Simulation summary

Sr2CuTeO6 (space group I4/m) was studied in DFT-HSE06, where its computed smallest direct band-gap energy E_g,dir equals 3.68 eV.